Computed values

At the HSE06 level, PbBi2S4 (R-3m) ((0001)-plane biaxial strain: -3%, cell clamped out of plane) shows a calculated Eg^dir of 1.220 eV.
According to GW (G₀W₀@HSE06), germanium diselenide (P41212) has a calculated Eg^dir of 3.021 eV. Measurements on GeSe2 (P21/c) find a band gap of 2.5 eV (crystalline).
At the DD-r2SCANH level, 2H delafossite copper aluminum oxide (+0.8% [11-20] uniaxial strain) shows a calculated Eg^dir of 4.291 eV.
According to HSE06, an isolated sheet of ScGeBiTe4 (biaxially strained in plane by +1%) has a calculated Eg^dir of 1.238 eV, a directionally averaged hole effective mass (harmonic mean) of 0.463 mₑ, a total energy per atom referenced to zero strain of 1.436 meV per atom and an average in-plane stress (tensile positive) of 1.092 N/m.
At the HSE06 level, InAl5B2N8 (P3m1) shows a calculated Eg^dir of 2.197 eV.
According to DD-r2SCANH, Ba4AsCl5 (Immm) (on the lattice of Ba4AsBr5) has a calculated Eg^dir of 3.394 eV.
According to HSE06, RbIn3I4 (Cmmm) has a calculated Eg^dir of 2.239 eV, a shear modulus (VRH average) of 5.43 GPa, an E_Hill of 14.27 GPa, a Poisson's ratio (Hill) of 0.313, a longitudinal wave speed cL in a polycrystal of 2.164 km s⁻¹ and an aggregate shear-wave velocity VS of 1.128 km s⁻¹.
At the LDA+U level, SrCu2O4 (I41/a) shows a calculated Eg^dir of 0.818 eV.